Computed values

With r2SCAN+rVV10, we obtain for sliding parallel MoSi2N4 bilayer, from AbBcBbA BcCaCcB to AbBcBbA CaAbAaC stacking (under a vertical pressure of 4 GPa, sites lettered from the bottom, anions in capitals) (remark: not checked against measurements) a shear-type domain boundary energy (Frenkel-Kontorova) of 2.341 eV/nm, a tensile domain wall energy (Frenkel-Kontorova model) of 3.925 eV/nm and a domain wall (DW) width (tensile type, Frenkel-Kontorova estimate) of 8.41 nm.
Calculations on MoSSe bilayer on the AbA BcB-to-AbA CaC sliding path, upper layer Se-Mo-S and lower layer S-Mo-Se (bottom to top) (at +4% biaxial strain, sites lettered from the bottom, anions in capitals) with DFT (LDA) (remark: not checked against measurements) yield a shear-type domain boundary energy (Frenkel-Kontorova) of 0.966 eV/nm, a tensile domain wall energy (Frenkel-Kontorova model) of 1.563 eV/nm and a domain wall (DW) width (tensile type, Frenkel-Kontorova estimate) of 4.94 nm.
With DFT (LDA), we obtain for a bilayer of WSSe (S-W-Se from the bottom) on WSSe (Se-W-S from the bottom) sliding from AbA BcB to AbA CaC stacking (at +2% biaxial strain, sites lettered from the bottom, anions in capitals) (remark: not checked against measurements) a shear-type domain boundary energy (Frenkel-Kontorova) of 1.061 eV/nm, a tensile domain wall energy (Frenkel-Kontorova model) of 1.673 eV/nm and a domain wall (DW) width (tensile type, Frenkel-Kontorova estimate) of 5.57 nm.
Calculations on a bilayer of BiTeBr (Br-Bi-Te from the bottom) on BiTeBr (Te-Bi-Br from the bottom) sliding from AbC AcB to AbC BaC stacking (sites lettered from the bottom, anions in capitals) with optB86b-vdW (remark: not checked against measurements; sensitive to the choice of valence shells) yield a shear-type domain boundary energy (Frenkel-Kontorova) of 0.481 eV/nm, a tensile domain wall energy (Frenkel-Kontorova model) of 0.795 eV/nm and a domain wall (DW) width (tensile type, Frenkel-Kontorova estimate) of 4.77 nm.
With DFT (LDA), we obtain for an antiparallel bilayer of Bi2Te3 sliding from AbCaB CbAcB to AbCaB AcBaC stacking (sites lettered from the bottom, anions in capitals) (remark: not checked against measurements) a shear-type domain boundary energy (Frenkel-Kontorova) of 1.009 eV/nm, a tensile domain wall energy (Frenkel-Kontorova model) of 1.671 eV/nm and a domain wall (DW) width (tensile type, Frenkel-Kontorova estimate) of 4.53 nm.
With DFT (LDA), we obtain for R-type (parallel) bilayer GaS sliding from the AbbA BccB state to the AbbA CaaC state (under a vertical pressure of 1 GPa, sites lettered from the bottom, anions in capitals) (remark: not checked against measurements) a shear-type domain boundary energy (Frenkel-Kontorova) of 0.919 eV/nm, a tensile domain wall energy (Frenkel-Kontorova model) of 1.491 eV/nm and a domain wall (DW) width (tensile type, Frenkel-Kontorova estimate) of 5.48 nm.
Calculations on a bilayer of H-MoSTe (Te-Mo-S from the bottom) on H-MoSTe (S-Mo-Te from the bottom) sliding from AbA BcB to AbA CaC stacking (sites lettered from the bottom, anions in capitals) with rev-vdW-DF2 (remark: not checked against measurements; sensitive to the choice of valence shells) yield a shear-type domain boundary energy (Frenkel-Kontorova) of 0.840 eV/nm, a tensile domain wall energy (Frenkel-Kontorova model) of 1.338 eV/nm and a domain wall (DW) width (tensile type, Frenkel-Kontorova estimate) of 6.43 nm.
Calculations on the AbbA BccB-to-AbbA CaaC sliding path of the Se-In-In-S-S-In-In-Se (bottom to top) In2SSe bilayer of GaSe-type layers (sites lettered from the bottom, anions in capitals) with optB86b-vdW (remark: not checked against measurements; sensitive to the choice of valence shells) yield a shear-type domain boundary energy (Frenkel-Kontorova) of 0.707 eV/nm, a tensile domain wall energy (Frenkel-Kontorova model) of 1.177 eV/nm and a domain wall (DW) width (tensile type, Frenkel-Kontorova estimate) of 5.14 nm.